Calculated properties

pristine Mo(110), surface Mo atom (bonded to 2 H and 10 Mo; 0.1 Å above the adsorbate-free surface's top heavy atom) beside intact adsorbed H2, at a coverage of 0.89/nm² by r2SCAN+rVV10 (remark: at best metastable, as a reacted form is lower) => bond length Mo-H 1.88 Å, shortest bond length Mo-Mo 2.72 Å, longest bond length Mo-Mo 3.15 Å
reaction CH3NHC(a) → CH3NC(a) + H(a) on RhSi(011) in the MnP structure with Si termination (axes b < a < c) by harmonic transition-state theory on optB88-vdW//rev-vdW-DF2 (remark: the same calculation in rev-vdW-DF2 missed its lab check on barriers) => log10 of the forward rate constant in s⁻¹ (200 °C) 3.9, log10 of the forward rate constant in s⁻¹ (300 °C) 5.6, log10 of the forward rate constant in s⁻¹ (400 °C) 6.7, log10 of the backward rate constant in s⁻¹ (300 °C, per site at unit coverages) 3.4